Simulation summary

Compound & Space group & System & Method & Remark & Surface energy γ [J/m^2] & measured \\
\hline
O11 P2 Si3(11$\bar{2}$) slab & P1 & - & r2SCAN+rVV10 & may be polar & 1.64 & - \\
Al5 La3 O14 Si1(10$\bar{1}$0) slab & P3 & - & r²SCAN & - & 1.26 & - \\
Ge1 Pt1 Zr1(210) slab & Pnma & - & r²SCAN & - & 1.55 & - \\
Ge3 Mo1 Zr4(001) slab & I4/mcm & - & DFT-LDA & - & 2.08 & - \\
Ag1 Al3 Au2 Ti3(100) slab & Cmcm & - & r²SCAN & - & 1.37 & - \\
Cu2 Ga4 O7(511) slab & C2/m & - & r2SCAN+U & - & 1.08 & - \\
Cs2 Ge2 Pt1(011) slab & P$\bar{1}$ & - & r2SCAN+rVV10 & - & 0.39 & - \\
ordered Bi$_{2}$Te$_{1.5}$S$_{1.5}$(10$\bar{1}$7) slab & R3m & - & r2SCAN+rVV10 & - & 0.50 & - \\
TaWMoAl & Pmmm & (210) surface & r²SCAN & - & 2.81 & - \\
InAl3Te6 & P32 & (01-13) surface & r2SCAN+rVV10 & perhaps lowered by a distortion & 0.57 & - \\
cubic columbium carbide(100) slab & - & - & r2SCAN+rVV10 & - & 1.87 & NbC (Fm-3m): mean surface energy = 2.35 J/m² \\
zinc rhodate spinel(100) slab & - & - & r²SCAN & may be polar & 1.91 & - \\
Al2 O6 Sr1 Th1(10$\bar{1}$4) slab & R32 & - & r²SCAN & - & 1.45 & - \\
indium(I) tetrafluoroborate(101) slab & Pnma & - & r2SCAN+rVV10 & perhaps lowered by a distortion & 0.16 & - \\
V3WRe5Al & I4/mmm & (112) surface & r²SCAN & - & 3.76 & - \\
Ir2 Sn1 Te1(001) slab & Pmmn & - & r²SCAN & - & 0.58 & - \\
ordered LiBa$_{0.75}$Sr$_{0.25}$P(10$\bar{1}$3) slab & P$\bar{3}$m1 & - & r²SCAN & - & 0.66 & - \\
tetragonal barium tungsten oxide(114) slab & - & - & r²SCAN & - & 0.58 & - \\
N4 Sc5 Zr1(10$\bar{1}$3) slab & P$\bar{3}$m1 & - & r2SCAN+rVV10 & - & 1.65 & - \\
Be3 Cd4 S8 Zn1(1$\bar{2}$0) slab & P1 & - & r2SCAN+rVV10 & - & 0.62 & - \\
Hf16 O48 Os1 Zn15(01$\bar{1}$2) slab & R3 & - & r²SCAN & may be polar & 1.56 & - \\
In3 Li3 Se4 Si1 Te4(100) slab & P2 & - & r2SCAN+rVV10 & - & 0.59 & - \\
Ga7 Li3 N8(110) slab & Pmc2$_{1}$ & - & r²SCAN & - & 1.42 & - \\
Be4 Po1 Te3(230) slab & Pmn2$_{1}$ & - & r2SCAN+rVV10 & - & 0.51 & - \\
B2 Ru2 Th1(101) slab & Fddd & - & r²SCAN & - & 2.11 & - \\
K16B8O21 & P1 & (010) surface & r²SCAN & - & 0.42 & - \\
Hf8 N12 Pb6 Sc7(0001) slab & P$\bar{3}$m1 & - & r²SCAN & - & 0.09 & - \\
Cu1 La1 Sb2(116) slab & I4/mmm & - & r²SCAN & - & 0.83 & - \\
magnesium selenide(10$\bar{1}$0) slab & P6$_{3}$/mmc & - & r²SCAN & - & 0.59 & - \\
Mg1 Pt3(02$\bar{2}$1) slab & R$\bar{3}$m & - & r²SCAN & - & 1.23 & - \\
Ca1 Se5 Zn4(110) slab & P2$_{1}$3 & - & r2SCAN+rVV10 & - & 0.54 & - \\
Ag1 Rb1 Se2 Te1 Zr1(130) slab & Cmcm & - & r2SCAN+rVV10 & - & 0.40 & - \\